DFT results

Q: What does harmonic transition-state theory on RPBE//rev-vdW-DF2 give for HCOO(a) → HCO(a) + O(a) on the Ru(101̄1) facet?
A: The log10 of the forward rate constant in s⁻¹ at 200 °C is 1.1, the log10 of the forward rate constant in s⁻¹ at 300 °C is 3.1, the log10 of the forward rate constant in s⁻¹ at 400 °C is 4.5 and the log10(k_rev/s⁻¹) at 300 °C, per site at unit coverages is 0.6.

Q: What does harmonic transition-state theory on rev-vdW-DF2 give for the elementary step cyclo[C(CHCH)CHCHCHCHCH]* + O* -> cyclo[C(CCH)CHCHCHCHCH]* + OH* on the Mo(110) surface (remark: this method missed its lab check on barriers)?
A: The log10 k_fwd (s⁻¹ per site, unit coverages) at 200 °C is -5.5, the log10 k_fwd (s⁻¹ per site, unit coverages) at 300 °C is -2.2, the log10 k_fwd (s⁻¹ per site, unit coverages) at 400 °C is 0.2 and the log10(k_rev/s⁻¹) at 300 °C, per site at unit coverages is 1.6.